a-InGaZnO4, O atom (bonded to 3 In and 1 Zn; to 2 In and 2 Zn without the defect; 2.27 Å from the defect) at an O vacancy (charge 0; the missing O was bonded to 2 In and 2 Zn; nearest metals In at 1.4 Å, Zn at 1.8 Å, In at 2.4 Å, Zn at 2.8 Å and In at 3.8 Å)
functional: r²SCAN
remark: not checked against measurements; a learned potential made the glass; with the core hole its sign may differ
initial-state O 1s core-level shift (CLS) from the mean O binding energy in the defect-free film: -0.34 eV
initial-state O 1s core-level shift (CLS) from the same atom's binding energy in the pristine structure: 0.05 eV

hydroxylated monoclinic HfO2(-111), with 2.3 terminal OH and 2.3 bridging OH per nm², C atom (in C2F3O2; bonded to 3 F and C) of reacted CF3COOH (split into C2F3O2 (on Hf) and H (on O)), coverage 0.76 per nm²
functional: PBEsol ΔSCF on r2SCAN+rVV10 geometries
remark: its lab check passed, but had no case like this; other products may be lower
C 1s XPS peak position on a binding-energy scale zeroed at the adsorbate-free surface's vacuum level and calibrated with one measured line: 297.45 eV

bixbyite indium oxide, nickel atom occupying an indium lattice site, lowest formation energy configuration for each q
functional: r²SCAN
remark: the supercell may bias an open shell's anisotropy; not checked against measurements
lowest principal value of the elastic dipole tensor for q = -1, E_F = E_VBM (positive = expansive): -6.0 eV
intermediate principal value of the elastic dipole tensor (positive = expansive) for charge state -1, Fermi level at the VBM: -6.0 eV
P_1 in the -1 charge state for E_F = E_v (elastic dipole principal values ordered P_1 ≥ P_2 ≥ P_3, positive for dilatation of the crystal): -5.4 eV

dissociation of FeBr2⁻ into FeBr⁻ and Br in the gas phase
functional: ωB97M-V//ωB97X-D3(BJ)
remark: not checked against measurements
reaction energy for dissociation at 0 K: 4.57 eV